DFT results

| crystal | case | method | remark | integrated IR absorption intensity per cell, polarised along the surface normal [km/mol] |
|---|---|---|---|---|
| amorphous SiO2 with 4.1 OH per nm² | band of the symmetric Si-O stretch of O bonded to C and Si (mixed with the symmetric Si-O stretch of O bonded to two Si; motion of the slab's own bonds; one mode per cell) at the reacting site after the step O-H* + Si(nPr)(OMe)3 → O-Si(OMe)3* + C3H8, 1.5 nm² cell | DFT-PBEsol | not checked against measurements; one small patch, and a learned potential made the glass; the product may have lower forms; less sure, as it couples to atoms that were held | 3.1 |